Task: estimate the r2SCAN+SOC result for a neutral Ti-on-Hf antisite in HfTiMo2N2 (Pm) (24-atom cell, from the pure elements) (remark: doubtful: it includes the strain energy of another functional's geometry).
Answer: defect formation enthalpy ΔH_f -0.27 eV

Task: estimate the HSEsol result for YCu2BiO2Se2 (P4mm).
Answer: calculated maximum gap around the Fermi energy 1.417 eV and calculated energy of the lowest unoccupied state relative to the highest occupied state 1.417 eV

Q: What does AM05 give for Mg substituting for Ag (4-fold site) in Sr2Ag3ZnAl4 (C222) (1 in 9)?
A: The energy of substitution is 0.51 eV.

Task: estimate the r2SCAN+D3(BJ)-ATM result for Cd_Ga in a sheet of GaSF (sublattice concentration 1/12) (remark: doubtful: it includes the strain energy of another functional's geometry).
Answer: energy of substitution 3.15 eV

Task: estimate the HSE06 result for Hf3Co (Cmcm).
Answer: volume per atom 19.4 Å^3/atom

Q: What does r²SCAN give for CaPtAuAl2 (P4/nmm)?
A: The density of states within about 0.2 eV of the Fermi energy is 0.485 states/eV per atom.

Q: What does PBEsol give for the (001) surface of LaSeO3F (P21/m) (6.7 Å film)?
A: The calculated bandgap energy is 4.26 eV.

Task: estimate the HSE06 result for the (001) face of orthorhombic YVO3 (5.2 Å thick film).
Answer: valence band maximum below the vacuum level 4.82 eV

Q: What does PBEsol give for Cd_In in Cu2In (#227) (sublattice concentration 1/8) (remark: doubtful)?
A: The energy of substitution is 0.21 eV.

Task: estimate the LDA result for the (10-10) surface of MnCoGe (P63/mmc) (10.4 Å film).
Answer: calculated bandgap energy 0.00 eV

Task: estimate the BEEF-vdW result for Sr3Ca3V4O14 (#65) (remark: doubtful: it includes the strain energy of another functional's geometry).
Answer: formation enthalpy -2.81 eV atom⁻¹

Q: What does rVV10 give for Cd_Hf in CdI2-type HfTe2 (sublattice concentration 1/9)?
A: The density of states within about 0.4 eV of the Fermi energy is 0.322 states/eV per atom.

Task: estimate the vdW-DF2 result for Si_Sb (site 3 of 3) in In6AsSb5 (#2) (sublattice concentration 1/10).
Answer: density of states within about 0.4 eV of the Fermi energy 0.588 states/eV per atom

Q: What does PBEsol give for the (100) face of HfVO4 (#12) (12.1 Å thick film)?
A: The maximum local spin moment is 0.747 μB.

Q: What does r2SCAN+D3(BJ)-ATM give for Y_Hf in tetragonal SrHfO3 (#140) (sublattice concentration 1/6)?
A: The total magnetization of the cell is 1 μB.

Q: What does HSE06 give for the (100) face of FePdP (#129) (7.2 Å thick film)?
A: The net magnetic moment μ is 0.92 μB/atom.

Q: What does PBEsol give for SrMnSi (#129)?
A: The transverse elastic wave velocity in the polycrystal is 2.450 km s⁻¹ and the Θ_D (elastic) is 282.8 K.

Q: What does PET-OMAD-S (machine-learned potential) give for WRh3 (#221)?
A: The longitudinal sound speed in the polycrystalline material is 5.904 km s⁻¹, the transverse elastic wave velocity in the polycrystal is 3.338 km s⁻¹ and the Θ_D (elastic) is 460.0 K.

Task: estimate the PBEsol result for Sb_As (site 1 of 3) in Al6PAs5 (#21) (sublattice concentration 1/10).
Answer: energy of substitution 0.87 eV

Q: What does optB88-vdW give for the (11-20) surface of NaBC (P63/mmc) (4.2 Å film) (remark: doubtful: it includes the strain energy of another functional's geometry)?
A: The specific surface energy is 2.01 J/m2.

Task: estimate the HISS result for V_Al^{0} (site 3 of 3) in a sheet of GaAl3N3Sb (32-atom supercell).
Answer: density of states within about 0.4 eV of the Fermi energy 0.170 states/eV per atom

Q: What does AM05 give for Au_Na^{0} in NaAu3ZrTe4 (#215) (36-atom supercell, referenced to the pure elements) (remark: doubtful: it includes the strain energy of another functional's geometry)?
A: The defect formation enthalpy ΔH_f is 1.97 eV.

Task: estimate the r2SCAN+SOC result for V_Ir^{0} in Sc2IrAl (#225) (32-atom supercell, referenced to the pure elements).
Answer: defect formation enthalpy ΔH_f 3.08 eV

Task: estimate the r2SCAN+rVV10 result for Bi substituting for Sn in a sheet of HfZrSnS6 (1 in 4).
Answer: work function φ 6.85 eV

Q: What does PET-OMat-S (machine-learned potential) give for ordered Ta0.25Nb0.75Pt2 (#71)?
A: The formation enthalpy is -0.68 eV atom⁻¹.

Q: What does HSE06 give for Rb3RhClF5 (#8)?
A: The calculated bandgap energy is 4.27 eV.

Task: estimate the BLYP result for V_Sn^{0} in CrPd6Sn (#123) (32-atom supercell, referenced to the pure elements) (remark: doubtful: it includes the strain energy of another functional's geometry).
Answer: defect formation enthalpy ΔH_f 1.18 eV

Task: estimate the HSE06+D3(BJ) result for Sb_W (site 1 of 2) in SnW2MoS8 (#25) (sublattice concentration 1/4).
Answer: energy of substitution 4.24 eV

Task: estimate the r²SCAN result for NiAs-type SnCu.
Answer: lattice parameter a 4.138 Å and unit-cell parameter c 5.013 Å
Experiment gives it a = 4.19, c = 5.08 Å (NiAs type).

Task: estimate the PBEsol result for a (100) slab of La2Rh2Bi (~8 Å thick, indexed on the ordered crystal's axes, outermost La replaced by Nd).
Answer: density of states within about 0.2 eV of the Fermi energy 1.225 states/eV per atom, spin polarization P close to the Fermi level 62.02 % and maximum local spin moment 3.107 μB

Task: estimate the PBEsol result for NbNiGe (Pnma).
Answer: volume per atom 13.9 Å^3/atom

Q: What does LDA give for Te_Mg in MgC2 (#136) (x_Te = 25%)?
A: The calculated energy of the lowest unoccupied state relative to the highest occupied state is 0.000 eV.